DFT results

Formula	Case	Theory	Remark	¹⁷O quadrupolar coupling constant C_Q [MHz]
low-density a-InGaZnO4 (ρ = 4.75 g/cm³)	O atom (bonded to 2 In and 2 Zn; 3.31 Å from the defect) at interstitial H (charge +1; as a hydroxyl; nearest metals Zn at 2.4 Å, In at 2.5 Å, Zn at 2.8 Å, Zn at 2.9 Å and Ga at 3.2 Å)	HSE06 on r2SCAN geometries	such values missed their lab check; a learned potential made the glass; includes a lasting rearrangement of the glass	-2.92